Simulation summary

[ωB97M-V//ωB97X-D3(BJ)] RhCl⁻ + OH dissociation channel of gas-phase RhCl(OH)⁻ (remark: not checked against measurements; spin-contaminated): dissociation energy (T = 0 K) = 4.02 eV
[ωB97M-V//ωB97X-D3(BJ)] gas-phase dissociation SiH2(iBu)⁺ → SiH2⁺ + iBu (remark: not checked against measurements): dissociation energy (T = 0 K) = 4.94 eV
[ωB97M-V//ωB97X-D3(BJ)] the gas-phase dissociation Hf(NHMe)(OMe)3⁺ → Hf(NHMe)(OMe)2 + OCH3⁺ (rearranged) (remark: not checked against measurements): dissociation energy (T = 0 K) = 4.64 eV
[ωB97M-V//ωB97X-D3(BJ)] gas-phase dissociation iPr-fmd⁻ → (CH3)2CHNCHN + iPr⁻, parent molecule: the neutral radical of the N,N'-diisopropylformamidinato ligand (remark: not checked against measurements): dissociation energy (T = 0 K) = 5.51 eV
[ωB97M-V//ωB97X-D3(BJ)] gas-phase dissociation AlMe(iPr)⁺ → Al(iPr) + CH3⁺ (remark: not checked against measurements): dissociation energy (T = 0 K) = 5.64 eV
[ωB97M-V//ωB97X-D3(BJ)] gas-phase dissociation Nb(O)Me2⁺ → NbMe2 + O⁺ (remark: not checked against measurements): dissociation energy (T = 0 K) = 14.08 eV
[ωB97M-V//ωB97X-D3(BJ)] the gas-phase dissociation InMe(OtBu)⁻ → In(OtBu) + CH3⁻ (remark: not checked against measurements): dissociation energy (T = 0 K) = 2.40 eV
[ωB97M-V//ωB97X-D3(BJ)] gas-phase dissociation Ru(acac)(CO)2⁺ → Ru(CO)2 + acac⁺ (rearranged), acac: acetylacetonato (remark: not checked against measurements): dissociation energy (T = 0 K) = 5.19 eV
[ωB97M-V//ωB97X-D3(BJ)] gas-phase dissociation TaEtCl2⁻ → TaCl2⁻ + C2H5 (remark: not checked against measurements; a ground state's spin is unsure): dissociation energy (T = 0 K) = 2.34 eV
[ωB97M-V//ωB97X-D3(BJ)] Cl⁻ formation from gas-phase BCl₂(AsH₃)⁻ by neutral loss of BCl(AsH₃) (remark: not checked against measurements; a ligand is only loosely held, with no true bond): dissociation energy (T = 0 K) = 1.42 eV
[ωB97M-V//ωB97X-D3(BJ)] I⁻ formation from gas-phase SiClBrI⁻ by neutral loss of SiClBr (remark: not checked against measurements): dissociation energy (T = 0 K) = 1.50 eV
[ωB97M-V//ωB97X-D3(BJ)] gas-phase dissociation GeMe3(tBu)⁺ → GeMe3⁺ + tBu (remark: not checked against measurements): dissociation energy (T = 0 K) = 1.34 eV
[ωB97M-V//ωB97X-D3(BJ)] the gas-phase dissociation Ga(allyl)⁺ → Ga + allyl⁺ (remark: not checked against measurements): dissociation energy (T = 0 K) = 3.01 eV
[ωB97M-V//ωB97X-D3(BJ)] gas-phase dissociation APTES⁺ → CH3CH2OSi(CH2CH2)(OCH2CH3)2⁺ + CH2NH2, parent molecule: (3-aminopropyl)triethoxysilane (remark: not checked against measurements): dissociation energy (T = 0 K) = 1.77 eV
[ωB97M-V//ωB97X-D3(BJ)] the gas-phase dissociation SnMe3(GeH3)⁺ → SnMe3 + GeH3⁺ (remark: not checked against measurements): dissociation energy (T = 0 K) = 2.41 eV
[ωB97M-V//ωB97X-D3(BJ)] F⁻ formation from gas-phase RuO₃F₂⁻ by neutral loss of RuO₃F (remark: not checked against measurements; the double hybrid and the other functionals disagree; unsure, as CCSD(T) disagrees; spin-contaminated): dissociation energy (T = 0 K) = 3.41 eV